{"formula": "HfSi2PoO8", "sg": "C2/m, monoclinic", "xc": "r2SCAN meta-GGA", "theoretical density [g/cm^3]": 6.10, "energy relative to competing phases [meV/atom]": 139, "E_coh per atom [eV atom⁻¹]": 6.00}
{"formula": "Mg4AsCl5", "sg": "C2/m", "xc": "r2SCAN+rVV10", "calculated energy gap [eV]": 2.0}